Simulation summary

non-crystalline Si3N4 with surface concentrations [NH2] = 4.3 nm⁻² and [NH] = 4.3 nm⁻², etch step (*N)3Si(NH2) + HF(g) + NH3(g) → (*N)2SiF(NH2) + *NH + NH3(g) (HF breaking the Si-N back bond, with NH3 as the proton's relay), Si site, reactant r(Si-N) = 1.73, 1.73, 1.79, 1.79 Å, rupture of the 1.79 Å bond, A_cell = 1.16 nm² | r2SCAN+rVV10 (remark: one patch of a glass that a learned potential made; one site of one small amorphous model; the surface is metastable, as it has a lower form) | HOMO level of the slab before the etch step (E_vac = 0) -4.52 eV | lowest unoccupied level of the slab relative to the vacuum level before reaction -0.78 eV
α-cristobalite SiO2(101) with 4.9 single silanols per nm², etch step (*NH)SiF3 + HF(g) + H2O(g) → *NH2 + H2O(g) + SiF4(g) (HF breaking the last Si-N back bond, with H2O as the proton's relay), 1.63 nm² cell | r2SCAN+rVV10 | HOMO level of the slab before the etch step (E_vac = 0) -7.82 eV | lowest unoccupied level of the slab relative to the vacuum level before reaction -1.64 eV | highest occupied eigenvalue of the reacted slab, referenced to the vacuum level, with no gas-phase products present -7.46 eV | lowest unoccupied orbital energy ε_LUMO of the slab relative to E_vac (post-step, any volatile product removed) -1.42 eV
Si(111), with one H on each top Si atom, after replacing 7.8 H per nm² by Cl, 1.15 nm² cell | HSE06//r2SCAN+rVV10 (remark: r2SCAN+rVV10 missed its lab check on level shifts) | energy of the slab's highest occupied electronic state, with the vacuum level at zero -6.25 eV | CBM of the slab vs. vacuum -4.63 eV
amorphous HfO2 with 6.7 OH/nm², inhibitor layer of ethanethiol (bound by EtSH + OH* → C2H5S* + H2O), grafting density 0.8 molecules/nm², 1.19 nm² simulation cell | r2SCAN+rVV10 (remark: one patch of a glass that a learned potential made) | top of the occupied states of the slab on the absolute (vacuum) energy scale -5.84 eV | LUMO energy of the slab relative to the vacuum level -1.52 eV